{"compound": "amorphous HfO₂ with 6.7 OH per 100 Å² of surface", "system": "reaction O-[C3H9Si]* + ZrCl4 → O-ZrCl3* + [C3H9Si]Cl at a full inhibitor layer of (dimethylamino)trimethylsilane (bound by SiMe3(NMe2) + H* → SiC3H9* + C2H7N; 2.5 per nm²), less one molecule per cell,, 1.19 nm² periodic slab, gas held at 10 Pa", "method": "transition-state theory on ωB97M-V//r2SCAN+rVV10", "remark": "not checked against measurements; one patch of a glass that a learned potential made; with estimated vibrations", "log10 of the net rate per site in s⁻¹, ignoring competing reactions (150 °C)": -14.7, "log10 of the net rate per site in s⁻¹, ignoring competing reactions (250 °C)": -9.4, "log10 of the net rate per site in s⁻¹, ignoring competing reactions (350 °C)": -5.8}
{"compound": "Cu2O(100) with 5.6 bridging OH per nm² (a model of copper's native oxide), carrying the product of CoCp(CO)2 → C7H4CoO2* + H* (by C-H scission)", "system": "reaction Co(CO)2(C5H4)* + H2 → Co(CO)(C5H4)(H2)* + CO (with the co-reactant's H-H bond parted), 1.43 nm² periodic slab, gas held at 10 Pa", "method": "transition-state theory on optB88-vdW//r2SCAN+rVV10", "remark": "not checked against measurements; a higher saddle may lie on the way; a spin crossing wasn't calculated; an approximate top, which may be no true saddle; its electronic state is in doubt; the precursor's own reaction is doubtful; with estimated vibrations", "log10 of the net rate per site in s⁻¹, ignoring competing reactions (150 °C)": -20.9, "log10 of the net rate per site in s⁻¹, ignoring competing reactions (250 °C)": -16.1, "log10 of the net rate per site in s⁻¹, ignoring competing reactions (350 °C)": -12.9, "log10 of the net rate per site in s⁻¹, ignoring competing reactions (450 °C)": -10.6}
{"compound": "hydroxylated wurtzite ZnO(0001), with 5.6 bridging OH per nm²", "system": "reaction O-H* + RuCp2 → O-Ru(C5H5)* + CpH (RuCp2 = bis(cyclopentadienyl)ruthenium), 1.08 nm² cell, gas at 10 Pa", "method": "transition-state theory on HSE06-D3(BJ)//r2SCAN+rVV10", "remark": "r2SCAN+rVV10 missed its lab check on sticking probabilities; the polar slab has an unscreened field", "log10 of the net rate per site in s⁻¹, ignoring competing reactions (150 °C)": -14.5, "log10 of the net rate per site in s⁻¹, ignoring competing reactions (250 °C)": -11.8, "log10 of the net rate per site in s⁻¹, ignoring competing reactions (350 °C)": -10.0, "log10 of the net rate per site in s⁻¹, ignoring competing reactions (450 °C)": -8.7}
{"compound": "amorphous Al₂O₃ with 7.2 OH per 100 Å² of surface", "system": "reaction Ru(acac)3 → Ru(acac)2* + acac* (Ru(acac)3 = tris(acetylacetonato)ruthenium), 2.22 nm² periodic slab, gas held at 10 Pa", "method": "transition-state theory on optB88-vdW//r2SCAN+rVV10", "remark": "r2SCAN+rVV10 missed its lab check on sticking probabilities; a lower, reacted state exists; one patch of a glass that a learned potential made; the product can fall back, so it assumes a further step that takes 1 s; the slab has a lower form; with estimated vibrations", "log10 of the net rate per site in s⁻¹, ignoring competing reactions (150 °C)": -14.9, "log10 of the net rate per site in s⁻¹, ignoring competing reactions (250 °C)": -13.1, "log10 of the net rate per site in s⁻¹, ignoring competing reactions (350 °C)": -13.9, "log10 of the net rate per site in s⁻¹, ignoring competing reactions (450 °C)": -14.4}
{"compound": "bare TiN(100)", "system": "reaction Hf(OtBu)4 → C16H35HfO4* + H* (by C-H scission, with the H going to the surface's N; Hf(OtBu)4 = tetrakis(tert-butoxo)hafnium), 1.78 nm² cell, gas at 10 Pa", "method": "transition-state theory on r2SCAN+rVV10", "remark": "this method missed its lab check on sticking probabilities; the product can fall back, so it assumes a further step that takes 1 s; the product is barely a minimum", "log10 of the net rate per site in s⁻¹, ignoring competing reactions (150 °C)": -15.1, "log10 of the net rate per site in s⁻¹, ignoring competing reactions (250 °C)": -12.3, "log10 of the net rate per site in s⁻¹, ignoring competing reactions (350 °C)": -10.4, "log10 of the net rate per site in s⁻¹, ignoring competing reactions (450 °C)": -9.0}
{"compound": "bare Cu(111) surface", "system": "reaction Hf(NMe2)4 → C8H23HfN4* + H* (by C-H scission; Hf(NMe2)4 = tetrakis(dimethylamido)hafnium) at a full inhibitor layer of octylphosphonic acid (bound by OctPO3H2 → PC8H18O3* + ½ H2; 5.4 per nm²), less one molecule per cell,, 1.48 nm² periodic slab, gas held at 10 Pa", "method": "transition-state theory on optB88-vdW//r2SCAN+rVV10", "remark": "not checked against measurements; from a constrained structure, not a true saddle; the final products' energy is unknown; the inhibitors move aside, over an unknown barrier; the reference layer relaxed to a lower form; with estimated vibrations", "log10 of the net rate per site in s⁻¹, ignoring competing reactions (150 °C)": -56.5, "log10 of the net rate per site in s⁻¹, ignoring competing reactions (250 °C)": -46.7, "log10 of the net rate per site in s⁻¹, ignoring competing reactions (350 °C)": -40.1}
{"compound": "bare W(110) surface", "system": "reaction WOCl4 → WOCl3* + Cl* at a full inhibitor layer of butanethiol (bound by BuSH → C4H9S* + ½ H2; 6.1 per nm²), 1.48 nm² periodic slab, gas held at 10 Pa", "method": "transition-state theory on optB88-vdW//r2SCAN+rVV10", "remark": "not checked against measurements; from a constrained structure, not a true saddle; the adsorbed precursor is ionized, so this holds only at about one per cell; the inhibitors move aside, over an unknown barrier; the top may be a constrained point on the way into the layer; the top of the way in, as none of the reaction's own was located; with estimated vibrations", "log10 of the net rate per site in s⁻¹, ignoring competing reactions (250 °C)": -27.6, "log10 of the net rate per site in s⁻¹, ignoring competing reactions (400 °C)": -21.4, "log10 of the net rate per site in s⁻¹, ignoring competing reactions (550 °C)": -17.6}
{"compound": "wurtzite CoO(0001) with 5.7 bridging OH per nm² (a model of cobalt's native oxide), carrying the product of Mo(CO)6 → Mo(CO)5* + CO", "system": "reaction Mo(CO)5* + H2 → Mo(CO)4(H2)* + CO, 1.40 nm² periodic slab, gas held at 10 Pa", "method": "transition-state theory on rev-vdW-DF2//r2SCAN+rVV10", "remark": "not checked against measurements; a lower path may exist; the ligand could probably leave far faster unaided; this method nearly closes the oxide's gap", "log10 of the net rate per site in s⁻¹, ignoring competing reactions (150 °C)": -6.9, "log10 of the net rate per site in s⁻¹, ignoring competing reactions (250 °C)": -4.4, "log10 of the net rate per site in s⁻¹, ignoring competing reactions (350 °C)": -2.7, "log10 of the net rate per site in s⁻¹, ignoring competing reactions (450 °C)": -1.4}
{"compound": "native-oxide model for ruthenium consisting of a disordered RuO₂ layer on Ru(0001) with 3.8 OH per square nanometre", "system": "reaction CoCp2 → C10H9Co* + H* (by C-H scission, and then H2O leaves to the gas, taking the surface's OH with it; CoCp2 = bis(cyclopentadienyl)cobalt), 1.57 nm² periodic slab, gas held at 10 Pa", "method": "transition-state theory on rev-vdW-DF2//r2SCAN+rVV10", "remark": "this method missed its lab check on sticking probabilities; an upper limit; crowded by its periodic images; its electronic state is in doubt; one patch of a glass that a learned potential made; the adsorbed molecule is an ion", "log10 of the net rate per site in s⁻¹, ignoring competing reactions (150 °C)": -2.6, "log10 of the net rate per site in s⁻¹, ignoring competing reactions (250 °C)": 0.2, "log10 of the net rate per site in s⁻¹, ignoring competing reactions (350 °C)": 2.1, "log10 of the net rate per site in s⁻¹, ignoring competing reactions (450 °C)": 2.6}
{"compound": "hydroxylated monoclinic ZrO2(-111), with 4.5 bridging OH per nm²", "system": "reaction O-H* + MoCl5 → O-MoCl4* + HCl at a full inhibitor layer of trimethoxy(propyl)silane (bound by Si(nPr)(OMe)3 + H* → SiC5H13O2* + CH4O; 2.3 per nm²), less one molecule per cell,, 1.33 nm² cell, gas at 10 Pa", "method": "transition-state theory on rev-vdW-DF2//r2SCAN+rVV10", "remark": "not checked against measurements; other bonds change too; with estimated vibrations", "log10 of the net rate per site in s⁻¹, ignoring competing reactions (250 °C)": 4.1, "log10 of the net rate per site in s⁻¹, ignoring competing reactions (400 °C)": 4.1, "log10 of the net rate per site in s⁻¹, ignoring competing reactions (550 °C)": 4.0}
{"compound": "bare Mo(110) surface", "system": "reaction C8H17S* → C8H16 + SH* at a full inhibitor layer of 1-octanethiol (bound by OctSH → C8H17S* + ½ H2; 5.9 per nm²), cell footprint 1.54 nm²", "method": "transition-state theory on r2SCAN+rVV10", "remark": "this method missed its lab check on layers' densities and losses; a higher saddle may lie on the way; with estimated vibrations", "log10 of the net rate per site in s⁻¹, ignoring competing reactions (150 °C)": -10.1, "log10 of the net rate per site in s⁻¹, ignoring competing reactions (250 °C)": -5.6, "log10 of the net rate per site in s⁻¹, ignoring competing reactions (350 °C)": -2.5, "log10 of the net rate per site in s⁻¹, ignoring competing reactions (450 °C)": -0.3}
{"compound": "clean NiAl(110)", "system": "reaction C4H9S* → C4H9* + S* at a full inhibitor layer of butanethiol (bound by BuSH → C4H9S* + ½ H2; 6.5 per nm²), cell footprint 0.92 nm²", "method": "transition-state theory on rev-vdW-DF2//r2SCAN+rVV10", "remark": "r2SCAN+rVV10 missed its lab check on layers' densities and losses; the product can fall back, so it assumes a further step that takes 1 s; the products may lie far above their lowest places; with estimated vibrations", "log10 of the net rate per site in s⁻¹, ignoring competing reactions (150 °C)": -6.4, "log10 of the net rate per site in s⁻¹, ignoring competing reactions (250 °C)": -5.3, "log10 of the net rate per site in s⁻¹, ignoring competing reactions (350 °C)": -4.5, "log10 of the net rate per site in s⁻¹, ignoring competing reactions (450 °C)": -3.9}